{"formula": "intermetallic Fe3Co3NiPt", "sg": "No. 12", "xc": "DFT (PBEsol)", "energy of mixing from Fe3Co3Ni2 and Fe3Co3Pt2 in the Fmmm structure [meV/atom]": 16.46, "Poisson's ratio (Hill average)": 0.293, "longitudinal speed of sound in a polycrystal [km/s]": 5.761, "transverse speed of sound in a polycrystal [km/s]": 3.119, "elastic Debye temperature [K]": 459.8}